Computed values

According to DFT (PBE), a sheet of VNbTe4 has a N(E) within ~0.2 eV of E_F of 0.510 states/eV per atom, a spin polarization around the Fermi energy of -0.60 % and a maximum atom-resolved spin moment of 1.050 Bohr magnetons.
According to DFT (PBE), B3 aluminum phosphide has a Poisson's ratio from the Hill-averaged bulk and shear moduli of 0.260, an estimated Vickers hardness (empirical correlation) of 7.126 GPa, a longitudinal acoustic velocity (polycrystalline average) of 7.939 km/s, a transverse acoustic velocity v_T in polycrystalline form of 4.523 km/s and a θ_D from elastic constants of 543.7 K. As measured, it has a microindentation hardness of 5.5 GPa and a Debye temperature of 687 K (300 K).
At the DFT (PBE) level, Fe₄CoPtNi₄ (Pm) (+1.5% biaxial strain in the (001) plane) shows a N(E) within ~0.2 eV of E_F of 0.837 states/eV per atom, a spin polarization around the Fermi energy of -58.10 %, a maximum atom-resolved spin moment of 2.841 Bohr magnetons, an energy difference ΔE with respect to the unstrained lattice of 6.171 meV per atom and an average of the two in-plane principal stresses (tension taken as positive) of 5.395 GPa.
According to WC, PtCu₃ (Pm3̄m) (remark: doubtful) has a mean magnitude of the group velocity on the Fermi surface of 5.804 10⁵ m/s.
According to MACE-MPA-0 (machine-learned potential), Hf₃MoN₂ (Amm2) (remark: without LO-TO splitting) has an ω_max(Γ) of 500 cm⁻¹.
According to hybrid DFT (HSE06), a 2D slab of Ti₂S₃Se has a calculated band gap E_g of 1.15 eV.
According to GLLB-SC, Ga₃Al₃P₂As₄ (P3m1) (+3.38% shear strain between [1-100] and [0001]) (remark: doubtful) has an average electron effective mass of 0.31 m_0.
At the DFT (PBEsol) level, SnSi₃CGe₃ (Cm) (-1.5% biaxial strain in the (010) plane) shows a largest Si–ligand distance in the first coordination shell of 2.549 Å and a strain perpendicular to the (010) plane of 1.342 %.
At the MACE-MPA-0 (machine-learned potential) level, CdSnO3 (Cm) shows a bulk modulus B_0 of 120 GPa. Experiment gives CdSnO3 (phase not stated) a bulk modulus of 185 GPa.
At the DFT (r2SCAN) level, SrMg₃Ni₂O₆ (Cm) shows a maximum atom-resolved spin moment of 1.610 Bohr magnetons.
According to DFT (r2SCAN), Pb₈Se₇Te (C2/m) (-2% biaxial strain in the (100) plane) has a largest Te–ligand distance in the first coordination shell of 3.183 Å and a strain perpendicular to the (100) plane of 2.068 %.
According to PBE+D3, GaAl₃N₄ (Cm) (+1% biaxial strain in the (001) plane) has a hole effective mass m_h* harmonically averaged over directions of 0.687 m_0, an energy difference ΔE with respect to the unstrained lattice of 2.456 meV per atom and an average of the two in-plane principal stresses (tension taken as positive) of 3.651 GPa.